DFT results

| compound | system | theory | remark | d$_{min}$(Ni-C) across the interface [angstrom] | d$_{min}$(Ni-Si) across the interface [angstrom] | d$_{min}$(Si-C) across the interface [angstrom] | shortest Si-Si distance across the interface [Å] |
|---|---|---|---|---|---|---|---|
| the coincidence interface of Si-terminated NiSi2(111) with Si-terminated 3C-SiC(111) | matched at 9:13 surface cells, rotated by 13.9°, SiC strained by 2.9% and 2.9% | r2SCAN meta-GGA | an idealized interface | 3.58 | 2.62 | 3.05 | 2.33 |